At the DFT (r2SCAN) level, SrMg12 (I4/mmm, no. 139) shows an E_form of the lowest-energy stoichiometric antisite pair of 2.04 eV.
At the hybrid DFT (HSE06) level, Zn2GaO2N (Cmc21) shows a calculated lowest direct bandgap of 2.36 eV, a calculated band gap including spin-orbit coupling of 2.36 eV, a crystallographic density Dx of 5.81 g/cm3 and an energy above the lowest-energy combination of other phases of 5 meV/atom.
According to DFT (r2SCAN), Sr2Pd2Sb (C2/c, no. 15) has a crystallographic density Dx of 6.74 g/cm3, an energy above the lowest-energy combination of other phases of 58 meV/atom, an atomisation energy per atom of 3.74 eV atom⁻¹ and a DOS(EF) of 0.40 per eV per atom.
According to DFT (r2SCAN), Ba6SrZr(BO3)6(3-2-12) surface (R-3, no. 148) has a depth of the valence band maximum below the vacuum level in semilocal DFT of 5.75 eV and an electron affinity χ from a semilocal functional of 1.06 eV.